DFT results

Within DFT-r2SCAN, LaAu4Al4 (#137) is found to have a width of the hyperbolic region of 0.00 eV and an average interband ε₂ between 800 and 2500 nm of 42.
Within DFT-r2SCAN, SrNiSi (#12) is found to have a minimum nickel–silicon bond distance d_min of 2.22 Å and a minimum strontium–nickel bond distance d_min of 2.97 Å.
C20H17NO (#2) was studied in r²SCAN+rVV10, where its EFG tensor eigenvalue Vzz for O equals -17.7 ×10²¹ V/m², its asymmetry parameter of the electric field gradient at O equals 0.21, its magnitude of e²qQ/h at the O site equals 11.0 MHz, its frequency of the uppermost O NQR line equals 3.26 MHz, its EFG tensor eigenvalue Vzz for N equals -9.00 ×10²¹ V/m² and its asymmetry parameter of the electric field gradient at N equals 0.21.
Within r²SCAN+rVV10, CsRb2HfBr8 (#10) is found to have a small-sphere absorption in water over the 400–700 nm range of 0.45 μm²/μm³ and a small-sphere absorption in water over the 700–1350 nm range of 14 μm²/μm³.
Within r²SCAN+U+rVV10, CsMnI3 (#194) is found to have a total magnetic moment per atom of 0.00 μB per atom.
Np3(SH)S5 (#36) was studied in DFT-r2SCAN, where its centre of gravity of the occupied S 3p states with respect to the Fermi energy equals -2.89 eV.
VMnRu2 (#123) was studied in DFT-r2SCAN, where its K0 equals 222 GPa.
Y7Rh2S2 (#44) was studied in DFT-r2SCAN, where its optical dielectric constant (real part, 633 nm) equals -0.58 and its ε″(633 nm) equals 12.
Ca2Zn15In2 (#166) was studied in DFT-r2SCAN, where its interband ε2 at 0.5 eV equals 120, its interband ε2 at 0.75 eV equals 73, its interband ε2 at 1 eV equals 58, its interband ε2 at 1.25 eV equals 48, its interband ε2 at 1.5 eV equals 43 and its interband ε2 at 2 eV equals 38.
Within DFT-r2SCAN, K2S2O7 (#15) is found to have a B/G ratio of 2.12, a speed of longitudinal sound waves of 4.12 km s⁻¹, a transverse acoustic velocity of 2.22 km s⁻¹, a mean sound speed of 2.48 km s⁻¹, a Debye temp. of 300 K and a minimum lattice thermal conductivity of 0.79 W/mK.
C22H16N6O10Zn (#2) was studied in r²SCAN+rVV10, where its average Zn Bader charge equals 1.37 e, its average C Bader charge equals 0.30 e, its average O Bader charge equals -0.83 e, its average N Bader charge equals -0.60 e and its average H Bader charge equals 0.25 e.
Within r²SCAN+rVV10, TlIn5Se7 (P21/m) is found to have a minimum indium–selenium bond distance d_min of 2.65 Å and a minimum thallium–selenium bond distance d_min of 3.19 Å.